* amorphous multicomponent oxide with In, Ga and Zn cations in a mole ratio of 2:1:3, O atom (neighbours Zn at 1.89 Å (which has 5 O), Ga at 1.92 Å (4 O), Zn at 1.97 Å (4 O), In at 2.45 Å (6 O); 3.93 Å from the defect) at an O vacancy (charge +2; the missing O was bonded to 2 In, 1 Ga and 1 Zn; nearest metals In at 2.2 Å, Ga at 2.3 Å, In at 2.3 Å, Zn at 2.9 Å and Zn at 3.4 Å): r²SCAN with a full core hole (remark: such values missed their lab check; a learned potential made the glass; includes a lasting rearrangement of the glass) O K-edge XAS onset shift vs. the same atom in the defect-free structure -0.02 eV, O K-edge absorption centroid shift relative to the same atom without the defect 0.14 eV
* amorphous In-Ga-Zn oxide (In:Ga:Zn = 3:2:1), O atom (neighbours Ga at 2.08 Å (which has 4 O), In at 2.09 Å (5 O), In at 2.14 Å (5 O), In at 2.50 Å (6 O); 2.47 Å from the defect) at an O vacancy (charge +2; the missing O was bonded to 1 In, 1 Ga and 1 Zn; nearest metals Ga at 2.2 Å, In at 2.5 Å, Zn at 2.6 Å, In at 3.1 Å and Ga at 3.5 Å): r²SCAN with a full core hole (remark: such values missed their lab check; a learned potential made the glass) O K-edge XAS onset shift vs. the same atom in the defect-free structure 0.06 eV, O K-edge absorption centroid shift relative to the same atom without the defect -0.04 eV
* amorphous InGaZnO₄ with a low mass density of 4.75 g cm⁻³, O atom (neighbours Zn at 1.86 Å (which has 3 O), Ga at 1.93 Å (4 O), Ga at 1.98 Å (5 O); 3.73 Å from the defect) at an O vacancy (charge +2; the missing O was bonded to 2 In and 1 Zn; nearest metals In at 2.5 Å, Zn at 2.6 Å, In at 2.7 Å, Ga at 3.3 Å and Ga at 3.6 Å): r²SCAN with a full core hole (remark: such values missed their lab check; a learned potential made the glass; the structure isn't a minimum in HSE06; includes a lasting rearrangement of the glass) O K-edge XAS onset shift vs. the same atom in the defect-free structure 0.76 eV, O K-edge absorption centroid shift relative to the same atom without the defect 0.07 eV
* amorphous Ga-Zn oxide (Ga:Zn = 2:1), O atom (neighbours Ga at 1.86 Å (which has 4 O), Ga at 1.89 Å (4 O), Ga at 1.95 Å (3 O); 3.18 Å from the defect) at an O vacancy (charge 0; the missing O was bonded to 2 Ga and 1 Zn; nearest metals Zn at 1.6 Å, Ga at 1.7 Å, Ga at 2.4 Å, Ga at 3.1 Å and Ga at 3.2 Å): r²SCAN with half a core hole (remark: such values missed their lab check; a learned potential made the glass) O K-edge XAS onset shift vs. the same atom in the defect-free structure -0.60 eV, O K-edge absorption centroid shift relative to the same atom without the defect 0.05 eV
* amorphous indium-gallium oxide (2:1 In:Ga), O atom (neighbours Ga at 1.86 Å (which has 4 O), Ga at 2.08 Å (4 O), In at 2.13 Å (5 O), In at 2.47 Å (6 O); 2.46 Å from the defect) at an O vacancy (charge 0; the missing O was bonded to 1 In and 2 Ga; nearest metals In at 1.8 Å, Ga at 1.8 Å, Ga at 2.7 Å, Ga at 3.0 Å and In at 3.6 Å): LAK with a full core hole on r²SCAN geometries (remark: such values missed their lab check; a learned potential made the glass; the structure isn't a minimum in HSE06; it may ionize in a larger cell) O K-edge XAS onset shift vs. the same atom in the defect-free structure -0.43 eV, O K-edge absorption centroid shift relative to the same atom without the defect -0.26 eV